bare Mo(211) slab, recoil ejection of Mo from the surface, primary knock-on atom: outermost Mo with 8 Mo–Mo bonds to the surface, 7.444 eV along the outward normal, 0.97 nm² simulation cell, 0 K, one trajectory / r²SCAN molecular dynamics / upward displacement of the Mo atom at 160.73 fs 3.51 Å / upward displacement of the Mo atom at 208.73 fs 4.04 Å